First-principles data

Calculations on trigonal Ti2C (R-3m) with r2SCAN yield a density of 4.52 g/cm³, an energy above competing phases of 20 meV/atom, a cohesive energy of 6.39 eV/atom and a states at Fermi level of 0.67 per eV per atom.